Calculated properties

Compound & Space group & Theory & Remark & Maximum zone-center phonon frequency (no LO-TO splitting) [cm-1] \\
\hline
BaPtSn2 & R-3m & HSE06 & without LO-TO splitting & 150 \\